DFT results

According to rev-vdW-DF2, W(110) slab with adsorbed atomic Al has a d_min(Al–W), adsorbate Al to surface W of 2.58 Å.
According to ωB97M-V//ωB97X-D3(BJ), the gas-phase dissociative electron attachment e⁻ + Ag(Me-amd) → Ag⁻ + Me-amd (Me-amd: N,N'-dimethylacetamidinato) (remark: not checked against measurements) has an Eth (thermochemical, 0 K) of 0.93 eV.